DFT results

LDA predicts that a sheet of TiOBr (Pmmn) (2 layers) (remark: doubtful) has a cleavage energy E_cl of 0.17 J m⁻².
PBE+D3(BJ) predicts that an atomically thin sheet of α-tin monoxide (5-layer) has a cleavage energy E_cl of 0.58 J m⁻².
LDA gives a sheet of CdCl2 (P-4m2) (5 layers) a cleavage energy E_cl of 0.27 J m⁻².
r2SCAN+D3(BJ) gives an atomically thin sheet of SnPtS2Se2 (P2/m, #10) (1 monolayer) a cleavage energy E_cl of 0.34 J m⁻².
PBE+D3(BJ) gives a sheet of Ti2S2Se (P-3m1) (2 layers) a cleavage energy E_cl of 0.43 J m⁻².
PBE+D3(BJ) gives a sheet of MoSeTe (Cm) (2 layers) a cleavage energy E_cl of 0.62 J m⁻².
PBE+D3(BJ) predicts that an atomically thin sheet of ordered ZrSnS0.5Se3.5 (Cm, #8) (1 monolayer) has a cleavage energy E_cl of 0.38 J m⁻².
r2SCAN+rVV10 gives an atomically thin sheet of 3R-tungsten disulfide (R3m, #160) (1 monolayer) a cleavage energy E_cl of 0.35 J m⁻².
rev-vdW-DF2 predicts that an atomically thin sheet of Hf3S2Se2Te2 (C2/m, #12) (1 monolayer) has a cleavage energy E_cl of 0.25 J m⁻².
r2SCAN+D3(BJ) gives a sheet of In3GaSe3S (Cm) (2 layers) a cleavage energy E_cl of 0.25 J m⁻².
LDA gives an atomically thin sheet of ordered W0.5Mo0.5S0.5Te1.5 (C2/m, #12) (1 monolayer) a cleavage energy E_cl of 0.23 J m⁻².
PBE+D3(BJ) gives an atomically thin sheet of ZrSeTe (P3m1, #156) (1 monolayer) a cleavage energy E_cl of 0.49 J m⁻².